First-principles data

Calculations on K3Na3PbCl8 [#166] with r2SCAN+rVV10 yield a Na–Cl nearest-neighbor distance of 2.84 Å, a Pb–Cl nearest-neighbor distance of 2.88 Å and a K–Cl nearest-neighbor distance of 3.09 Å.

Calculations on KSr2GaO4 [#63] with r2SCAN meta-GGA yield a computed bandgap of 2.84 eV.